Simulation summary

## TiCrN2 (space group P4/mmm)
WC results
total magnetic moment per atom: 0.6 μ_B/atom

## LaMgPtGe2 (space group I-4m2)
PBEsol results
ΔEf: -0.8 eV per atom

## AlBN2 (space group P3m1), at 5 gigapascals
HSE06 results
theoretical smallest valence-to-conduction band gap at the same k-point: 6.770 eV

## Sn2CdO2Cl2 (space group C2/m), using the Sn2ZnO2Cl2 cell parameters
HISS results
theoretical energy gap: 3.3 eV

## B5Al3P5As3 (space group P3m1)
PBEsol results
ΔEf: -0.1 eV per atom

## Sn2SiGeSe6 (space group P21)
rVV10 results
conduction-band effective mass: 0.78 m_e

## SiGe7 (space group P-4m2)
r2SCAN results
remark: without LO-TO splitting
top zone-centre optical mode: 399 cm-1

## YCd2BiO6 (space group R3)
PBEsol results
remark: doubtful
average high-frequency dielectric constant: 5.454
polarization-averaged long-wavelength refractive index: 2.335